Computed values

When MnTiWO₆ in P3̄1c, trigonal is calculated with r2SCAN+U, the shear modulus is 64.9 GPa, the Young modulus is 168 GPa, the Poisson's ratio is 0.29, the volumetric mass density is 6.19 g/cm^3, the hydrostatic bulk modulus is 121 GPa and the universal elastic anisotropy index is 0.70. We ran r2SCAN on Sr₂Ir₃PdSb₄ in P4̄m2, tetragonal and found that its real dielectric function ε1(633 nm) is -4.4 and its imaginary dielectric function ε2(633 nm) is 8.2. When Sc2InAl in Cmmm is calculated with r2SCAN, the mean imaginary dielectric constant ε₂ due to interband transitions at wavelengths of 800 to 2500 nm is 24. We ran r2SCAN+rVV10 on terbium diantimonide (TbSb₂) in Cmce, orthorhombic and found that its real dielectric function ε1(633 nm) is 2.5 and its imaginary dielectric function ε2(633 nm) is 13. We ran r2SCAN on Pm6CrSi2S14 in P1 and found that its cell volume per atom is 22.0 Å^3/atom. When Ni₂CoSb in P4/mmm, tetragonal is calculated with r2SCAN, the magnetic moment on the nickel atom is 0.42 μB and the magnetic moment on the cobalt atom is 1.34 μB. When CsAlSi in P4/nmm, tetragonal is calculated with r2SCAN+rVV10, the Vzz at the Cs nucleus is 1.65 ×10²¹ V/m², the cesium electric field gradient (EFG) asymmetry parameter is 0.05, the absolute value of the nuclear quadrupole coupling constant of cesium is 0.137 MHz, the highest Cs NQR frequency is 0.029 MHz, the Vzz at the Al nucleus is -0.37 ×10²¹ V/m² and the aluminum electric field gradient (EFG) asymmetry parameter is 0.00. We ran r2SCAN on Sc4Rh2CuIn in R-3m and found that its ρ × λ (worst axis) is 14.5 ×10⁻¹⁶ Ω m². When SrCrF5 in P212121 is calculated with r2SCAN+U, the slope of Eg versus pressure is 7.2 meV/GPa, the computed volume deformation potential of the band gap aV is -0.26 eV, the computed aV (lowest direct gap) is -0.71 eV, the logarithmic derivative of the magnetic moment with respect to volume is 0.03 and the hydrostatic bulk modulus is 35.3 GPa. When CrPuS₃ in Pnma, orthorhombic is calculated with r2SCAN, the avg. Bader vol. (Cr) is 9.6 Å^3, the avg. Bader vol. (Pu) is 19.1 Å^3 and the avg. Bader vol. (S) is 21.5 Å^3. When C₇H₁₄Cl₂N₄O₂Zn in P1̄, triclinic is calculated with r2SCAN+rVV10, the 11 component of the elastic stiffness tensor in Voigt notation is 25.3 GPa, the 12 component of the elastic stiffness tensor in Voigt notation is 10.7 GPa, the 13 component of the elastic stiffness tensor in Voigt notation is 3.0 GPa, the 22 component of the elastic stiffness tensor in Voigt notation is 16.7 GPa, the 23 component of the elastic stiffness tensor in Voigt notation is 7.4 GPa and the 33 component of the elastic stiffness tensor in Voigt notation is 24.3 GPa. We ran r2SCAN+rVV10 on Ba₆N₃Te in P2₁/m, monoclinic and found that its 5p orbital population per Ba atom (occupied states) is 5.9, its band center ε_5p − EF of occupied Ba states is -13.66 eV, its 2p orbital population per N atom (occupied states) is 4.7, its band center ε_2p − EF of occupied N states is -1.65 eV, its 5s orbital population per Te atom (occupied states) is 1.9 and its band center ε_5s − EF of occupied Te states is -11.01 eV. When Fe₄CoPt₃ in I4/mmm, tetragonal is calculated with r2SCAN, the avg. Bader vol. (Fe) is 10.3 Å^3, the avg. Bader vol. (Co) is 11.7 Å^3 and the avg. Bader vol. (Pt) is 18.1 Å^3. When Y₃Ni₂Ge₇ in Cmmm, orthorhombic is calculated with r2SCAN, the optical absorption per unit volume of a small spherical particle in water between 400 and 700 nm is 14 μm²/μm³ and the optical absorption per unit volume of a small spherical particle in water between 700 and 1350 nm is 3.7 μm²/μm³. We ran r2SCAN on Y₃Ni₂ in R3̄, rhombohedral and found that its number of interstitial electrons per formula unit is 0.09. We ran r2SCAN on TiCo₄Al₃ in I4/mmm, tetragonal (remark: metallic, and in good metals electrons carry most of the heat) and found that its bulk-to-shear modulus ratio is 1.43, its longitudinal speed of sound is 7.29 km/s, its sound velocity vT (shear mode) is 4.38 km/s, its mean sound speed is 4.85 km/s, its T_Debye is 633 K and its minimum lattice thermal conductivity κ_min is 1.7 W/(m K). When Ti₅CoSb₂ in I4/mcm, tetragonal is calculated with r2SCAN, the volume magnetization μ0M is 0.23 T and the spin polarization P at the Fermi energy is -1 %. We ran r2SCAN on Y₅PtGa₂ in Pbam, orthorhombic and found that its spectral reflectance R(λ) at 450 nm is 46 %, its spectral reflectance R(λ) at 550 nm is 54 %, its spectral reflectance R(λ) at 633 nm is 55 % and its spectral reflectance R(λ) at 650 nm is 55 %. We ran r2SCAN+rVV10 on Rb₂La₂PaSe₆ in C2/m, monoclinic and found that its Vzz at the Rb nucleus is -3.49 ×10²¹ V/m², its rubidium electric field gradient (EFG) asymmetry parameter is 0.15, its absolute value of the nuclear quadrupole coupling constant of rubidium is 11.3 MHz, its highest Rb NQR frequency is 5.65 MHz, its Vzz at the La nucleus is 5.62 ×10²¹ V/m² and its lanthanum electric field gradient (EFG) asymmetry parameter is 0.06. When ZnTi₂(PO₄)₃ in R3̄c, rhombohedral is calculated with r2SCAN+U shifted to the HSE06 gap, the refractive index at 589 nm (E ⊥ c) is 1.87 and the refractive index for 589 nm light polarised parallel to the c-axis is 1.53. When CaLa₅Y₆ in C2/m, monoclinic is calculated with r2SCAN, the logarithmic derivative of the magnetic moment with respect to volume is 1.54 and the hydrostatic bulk modulus is 29.9 GPa. We ran r2SCAN shifted to the HSE06 gap on orthorhombic erbium pentaphosphate and found that its refractive index along the a axis at 589 nm is 1.62, its refractive index for 589 nm light polarised parallel to the b-axis is 1.62 and its refractive index for 589 nm light polarised parallel to the c-axis is 1.64. We ran r2SCAN+U on Sr₁₀Mg₄FeMo₅O₃₀ in P1̄, triclinic and found that its first-neighbor distance r(Mo–O) is 1.89 Å, its first-neighbor distance r(Fe–O) is 2.04 Å, its first-neighbor distance r(Mg–O) is 2.05 Å and its first-neighbor distance r(Sr–O) is 2.59 Å. When Ca₃PbBr₈ in P6₃mc, hexagonal is calculated with r2SCAN+rVV10, the first-neighbor distance r(Ca–Br) is 2.87 Å and the first-neighbor distance r(Pb–Br) is 3.00 Å. We ran r2SCAN on Tl₂UTe₃O₁₂ in R3̄m, rhombohedral and found that its 6s orbital population per Tl atom (occupied states) is 1.9, its band center ε_6s − EF of occupied Tl states is -5.42 eV, its 6p orbital population per Tl atom (occupied states) is 0.4, its band center ε_6p − EF of occupied Tl states is -4.93 eV, its 6d orbital population per U atom (occupied states) is 1.5 and its band center ε_6d − EF of occupied U states is -5.54 eV. We ran r2SCAN+rVV10 on Ca4AsNTe in Cmcm and found that its computed band-gap energy is 1.02 eV. We ran r2SCAN on Sr₃PdSi₂ in P2₁/c, monoclinic and found that its energy above the convex hull is 78 meV atom⁻¹, its E_coh per atom is 3.69 eV atom⁻¹ and its volumetric mass density is 4.09 g/cm^3. When Ba2RhPt3Ge4 in P-4m2 is calculated with r2SCAN, the intraband plasma frequency is 4.10 eV, the RMS Fermi velocity is 4.91 ×10⁵ m/s, the figure of merit ρ0λ is 15.1 ×10⁻¹⁶ Ω m², the ωp,min is 2.34 eV, the largest principal plasma frequency is 4.74 eV and the ρ0λ along the best axis is 11.0 ×10⁻¹⁶ Ω m². We ran r2SCAN on CaNiIn₂ in Cmcm, orthorhombic and found that its 11 component of the elastic stiffness tensor in Voigt notation is 114 GPa, its 12 component of the elastic stiffness tensor in Voigt notation is 41.5 GPa, its 13 component of the elastic stiffness tensor in Voigt notation is 57.8 GPa, its 22 component of the elastic stiffness tensor in Voigt notation is 81.8 GPa, its 23 component of the elastic stiffness tensor in Voigt notation is 41.0 GPa and its 33 component of the elastic stiffness tensor in Voigt notation is 110 GPa. We ran r2SCAN+U on NaTi₈O₁₃ in P1, triclinic and found that its magnetic moment per atom is 0.00 Bohr magnetons per atom. When Sr5Ca3Co6Fe2O24 in P1 is calculated with r2SCAN+U, the formation energy per atom is -1.96 eV atom⁻¹. When LaPd₅Au₂ in I4/mmm, tetragonal is calculated with r2SCAN, the ρ × λ (worst axis) is 24.3 ×10⁻¹⁶ Ω m².